Calculated properties

r2SCAN+rVV10 predicts that the (001) surface of Ba₂SnSbSe₅ (Cmc2₁, no. 36) (Se-terminated, with Sb and Se beneath) has an E_vac − E_F of 4.68 eV.
r²SCAN predicts that the (100) surface of orthorhombic MnNiGe (Pnma, no. 62) (Mn-terminated, with Ni beneath) has an E_vac − E_F of 4.07 eV.
r²SCAN gives the (10-10) surface of MnSn (P6/mmm, no. 191) (MnSn-terminated, with Sn beneath) an E_vac − E_F of 4.24 eV.
r²SCAN gives the (101) surface of ZrAu2 (I4/mmm) (ending in half a plane of Au over Zr) an E_vac − E_F of 4.28 eV.
r²SCAN gives the (111) surface of MnRu (Pm-3m, no. 221) (Mn-terminated, with Ru beneath) an E_vac − E_F of 3.91 eV.
r²SCAN gives the (001) surface of Sc₃MgIn₄ (I4/mmm, no. 139) (ScMg-terminated, with 2 In beneath) an E_vac − E_F of 3.72 eV.
r²SCAN predicts that the (001) surface of Ag₄Cu₃F₁₀ (I4/mmm, no. 139) (F-terminated, with Ag beneath) has an E_vac − E_F of 4.96 eV.
r²SCAN predicts that the (100) surface of ZnVSF₅ (P-1, no. 2) (terminated by half a plane of F, with S beneath) has an E_vac − E_F of 5.07 eV.
r²SCAN gives the (101) surface of Ni₂O(PO₄) (I4₁/amd, no. 141) (O-terminated, with 3 Ni beneath) an E_vac − E_F of 5.18 eV.
r²SCAN predicts that the (111) surface of ZrNiBi (F-43m) (ending in Zr over Ni) has an E_vac − E_F of 3.31 eV.
r²SCAN gives the (010) surface of HfZrO (P21/c) (ending in 2 O over HfZr) an E_vac − E_F of 4.30 eV.
r²SCAN predicts that the (100) surface of Sr₂Ti₂O₅ (P4/mmm, no. 123) (Sr₂O₂-terminated, with Ti₂O₃ beneath) has an E_vac − E_F of 1.36 eV.